Simulation summary

r²SCAN run on Sr₆AgGa in I4/mmm, no. 139 finished: plasma frequency = 1.73 eV, rms Fermi velocity = 3.08 ×10⁵ m/s, resistivity times mean free path = 56.7 ×10⁻¹⁶ Ω m², lowest plasma frequency = 0.79 eV, highest plasma frequency = 2.05 eV, resistivity times mean free path along best axis = 42.2 ×10⁻¹⁶ Ω m²